Calculated properties

Q: What does LDA give for PdCuSn8 (C222, #21)?
A: The density of states within about 0.2 eV of the Fermi energy is 0.428 states/eV per atom.

Q: What does LDA give for SnSSe (P-3m1, #164)?
A: The computed minimum vertical band gap is 0.773 eV.

Q: What does LDA give for SrCaSn2O6 (Imm2)?
A: The ρ_calc is 6.085 g cm⁻³, the average nearest-neighbor distance ⟨d_NN⟩ is 2.109 angstrom, the cell parameter a is 5.636 angstrom, the b lattice parameter is 7.910 angstrom, the cell length c is 5.646 angstrom and the average Sn-site bond length (6 nearest neighbors) is 2.048 angstrom.

Q: What does r²SCAN give for GeSiO4 (P321) (remark: doubtful)?
A: The reciprocal of the direction-averaged inverse hole effective mass is 2.171 m0.

Q: What does PBE+D3(BJ) give for ordered GaTe0.25Se0.25S0.5 (P3m1, #156) ((0001) in-plane biaxial strain of -1.2%)?
A: The relative change in the (0001) interplanar spacing is 0.795 %.

Q: What does PBE give for Ba2Mn2Sb3Bi (I4mm)?
A: The max. atomic spin moment m_s is 3.817 Bohr magnetons.

Q: What does PBEsol give for Hf2ZrGeO8 (Cm, #8)?
A: The computed E_g is 3.61 eV.

Task: estimate the PET-OMat-S (machine-learned potential) result for CsAg3O2 (P-3m1, #164) ((0001) in-plane biaxial strain of +1.6%).
Answer: volume per atom 28.1 A^3/atom

Task: estimate the GW (G₀W₀@PBE) result for ordered In0.5Al0.5N (P-4m2, #115).
Answer: computed E_g 2.02 eV
In experiments on In0.5Al0.5N (alloy, wurtzite, P63mc), the optical gap is 2.56 eV (film, sputtered on sapphire, degenerate n-type 10^20-10^21 cm-3, Burstein-Moss shifted).

Task: estimate the PBE result for CdZnSi (P-6m2, #187) (pressurized to 12 GPa) (remark: doubtful).
Answer: longest Si bond length in the first coordination shell 2.453 angstrom

Task: estimate the LDA result for Ag2CuSn (P21/m, #11) (+4.5% (100) biaxial strain, out-of-plane dimension fixed).
Answer: average nearest-neighbor distance ⟨d_NN⟩ 2.755 angstrom, smallest first-neighbour distance of silver 2.708 angstrom and longest Ag bond length in the first coordination shell 3.350 angstrom

Task: estimate the PBEsol+D3(BJ) result for alpha-bismuth selenide (+1.6% (0001) biaxial strain, out-of-plane dimension fixed).
Answer: computed E_g 0.00 eV
In experiments on unstrained Bi2Se3 (tetradymite, R-3m), the band gap is 0.27 eV (298 K).

Q: What does LAK give for ordered PbGe2.5Si2.5 (P3m1, #156) ((0001) in-plane biaxial strain of +1.6%)?
A: The density of states within about 0.4 eV of the Fermi energy is 0.048 states/eV per atom.

Q: What does SevenNet-0 (machine-learned potential) give for ordered Cd0.25Zn0.75O (P-43m, #215)?
A: The bulk modulus is 121 GPa.

Q: What does Stillinger-Weber (force field) give for ordered HgSe0.5Te0.5 (P3m1, #156) (remark: without LO-TO splitting)?
A: The highest-frequency Γ mode without LO–TO splitting is 206 cm⁻¹.

Q: What does SevenNet-0 (machine-learned potential) give for Li3Ag3Sn2 (Pmm2) (-4.5% biaxial strain in the (001) plane, other dimensions held)?
A: The E(ε) − E(0) is 30.41 meV atom⁻¹ and the average in-plane stress (tensile positive) is -6.767 GPa.